Q: What does r²SCAN with HSE06's shift give for 43.9La₂O₃·56.1HfO₂ glass (remark: a learned potential made the glass)?
A: The calculated Tauc gap is 5.31 eV and the real part of the refractive index at 633 nm is 2.064.

Task: estimate the r²SCAN with HSE06's shift result for (TiO₂)₀.₉₂(PbO)₀.₀₈ glass (remark: a learned potential made the glass).
Answer: calculated Tauc gap 3.88 eV and real part of the refractive index at 633 nm 2.451

Q: What does r²SCAN with HSE06's shift give for Sb₃₁Te₆₉ glass (remark: a learned potential made the glass; this method failed a lab check: Tauc gap, between like materials)?
A: The calculated Tauc gap is 0.604 eV.

Q: What does r²SCAN with HSE06's shift give for amorphous Ge36Se64 (remark: a learned potential made the glass; this method failed a lab check: Tauc gap, between like materials)?
A: The calculated Tauc gap is 1.45 eV.

Task: estimate the r²SCAN with HSE06's shift result for 71SiO₂·19.4K₂O·9.7Na₂O glass (remark: a learned potential made the glass).
Answer: calculated Tauc gap 5.59 eV and real part of the refractive index at 633 nm 1.495

Q: What does r²SCAN with HSE06's shift give for P₅Te₂₅Se₇₀ glass (remark: a learned potential made the glass; this method failed a lab check: Tauc gap, between like materials)?
A: The calculated Tauc gap is 0.984 eV.

Q: What does r²SCAN with HSE06's shift give for 55La₂O₃·31BaO·14HfO₂ glass (remark: a learned potential made the glass)?
A: The calculated Tauc gap is 4.65 eV and the real part of the refractive index at 633 nm is 2.040.

Task: estimate the r²SCAN with HSE06's shift result for 56.8HfO₂·29.5ZrO₂·13.6Nb₂O₅ glass (remark: a learned potential made the glass).
Answer: calculated Tauc gap 4.42 eV and real part of the refractive index at 633 nm 2.169

Task: estimate the r²SCAN with HSE06's shift result for Ag₁₈Si₂₅S₅₇ glass (remark: a learned potential made the glass; this method failed a lab check: Tauc gap, between like materials).
Answer: calculated Tauc gap 2.90 eV

Task: estimate the r²SCAN with HSE06's shift result for amorphous Ta56Nb30Bi14 oxide (remark: a learned potential made the glass).
Answer: calculated Tauc gap 4.22 eV and real part of the refractive index at 633 nm 2.149

Q: What does r²SCAN with HSE06's shift give for Ge₄₄Sb₂₀Te₃₀Se₆ glass (remark: a learned potential made the glass; this method failed a lab check: Tauc gap, between like materials)?
A: The calculated Tauc gap is 0.367 eV.

Q: What does r²SCAN with HSE06's shift give for amorphous Ge40Se32S28 (remark: a learned potential made the glass; this method failed a lab check: Tauc gap, between like materials)?
A: The calculated Tauc gap is 1.49 eV.

Task: estimate the r²SCAN with HSE06's shift result for Hf₀.₅₅Sc₀.₂₅Al₀.₂O₀.₇₁N₀.₇₁ glass (remark: a learned potential made the glass).
Answer: calculated Tauc gap 3.40 eV and real part of the refractive index at 633 nm 2.346

Task: estimate the r²SCAN with HSE06's shift result for amorphous Si50B22Na18Al10 oxide (remark: a learned potential made the glass).
Answer: calculated Tauc gap 6.78 eV and real part of the refractive index at 633 nm 1.463

Task: estimate the r²SCAN with HSE06's shift result for amorphous 85TiO2·15ZrO2 (remark: a learned potential made the glass).
Answer: calculated Tauc gap 4.09 eV and real part of the refractive index at 633 nm 2.407

Task: estimate the r²SCAN with HSE06's shift result for Hf₀.₉Al₀.₀₅Si₀.₀₅O₀.₇₉N₀.₇₉ glass (remark: a learned potential made the glass).
Answer: calculated Tauc gap 3.37 eV and real part of the refractive index at 633 nm 2.430